According to OFR2, a (001)-oriented film of HfZr₂Rh₃ (~15 Å thick, indexed on the ordered crystal's axes) has a density of states N(E) averaged over approximately E_F ± 0.2 eV of 0.520 states/eV per atom.

According to AM05, B₃N₂As (P3m1) has a density of states N(E) averaged over approximately E_F ± 0.4 eV of 0.086 states/eV per atom.

According to r²SCAN+rVV10, Mn₄RhCo₃ (I4/mmm) has a volume of 12.0 Å³ per atom.

At the MACE-MPA-0 (machine-learned potential) level, InGa2B2Sb5 (R3m) shows a c44 of 22.05 GPa, a Hill-averaged Poisson ratio of 0.318, a H_V (empirical estimate) of 3.384 GPa, an aggregate compressional wave velocity V_P of 3.864 km s⁻¹, a polycrystalline shear wave velocity of 1.997 km s⁻¹ and a θ_D from elastic constants of 224.3 K.

At the SCAN+rVV10 level, the neutral point defect V(Zn) (site 4 of 4) in Zn₄S₃Te (R3m) (32-atom supercell) (remark: doubtful) shows a calculated widest band gap in the vicinity of the Fermi level of 1.357 eV.

At the r2SCAN level, a (001)-oriented Fe surface (Fm-3m) (film 3.4 angstroms in thickness) (remark: doubtful) shows a maximum spin magnetic moment on a single atom of 2.898 μB.

At the r2SCAN level, KNa₂H₃Cl₆ (C2/m) shows an E_mix (ref. KHCl₂ and NaHCl₂, both R-3m) of 3.860 meV/atom.

At the PBEsol level, a (11-20)-oriented HfPdNiAl surface (P-6m2) (film 8.3 angstroms in thickness) shows a surface energy of 2.08 J/m^2.

According to r2SCAN, Na substituting for Cu (site 2 of 2) in Cu2ZnSnS4 (I-4) (1 in 8) has a substitutional energy of -1.12 eV.

According to r²SCAN+D3(BJ)-ATM, a (010)-oriented Mg₂ScSn₃ surface (Cmmm) (film 14.3 angstroms in thickness) has a density of states N(E) averaged over approximately E_F ± 0.2 eV of 0.394 states/eV per atom.

At the HSE12 level, the (010) surface of CsCNSe (Pnma) (15.9 Å film) shows an E_vac − E_VBM of 5.92 eV.

At the r2SCAN level, the (100) surface of Bi2O2Se (C2/c) (4.1 Å film) shows an E_vac − E_CBM of 2.62 eV.

According to SCAN+rVV10, a (110)-oriented YSO surface (Cmce) (film 7.7 angstroms in thickness) (remark: doubtful: it includes the strain energy of another functional's geometry) has a surface energy of 1.36 J/m^2.

According to r2SCAN, the neutral point defect V(W) (site 3 of 3) in HfW₃N₂ (P4mm) (24-atom supercell) has a density of states N(E) averaged over approximately E_F ± 0.4 eV of 0.441 states/eV per atom.

At the HSE06 level, the (0001) surface of Sc4Pd2Ag (R-3m) (7.4 Å film) shows a calculated bandgap of 0.00 eV.

At the PET-OMat-S (machine-learned potential) level, As₅P₃ (P1) (remark: doubtful: it includes the strain energy of another functional's geometry) shows a formation energy from the elements of 0.06 eV/atom.